compound & case & theory & ¹¹B Fermi contact term A$_{iso}$ [MHz] & dipolar hyperfine coupling T of ¹¹B (A∥ = a$_{iso}$ + 2T) [MHz] & ¹¹B nuclear quadrupole coupling eQV_zz/h [MHz] & local spin population from Voronoi analysis [electrons] \\
\hline
h-BN & H–Mg defect pair ($\mathrm{H_{i}}$–$\mathrm{Mg_{B}}$), at the measured lattice, charge +1, spin 1/2, about C1 symmetry, nucleus: B with 3 N at 1.44 to 1.45 Å, 1.44 Å from the atom with the most spin & PBEsol on HSE06 geometries & -7.13 & 3.86 & 3.39 & 0.010 \\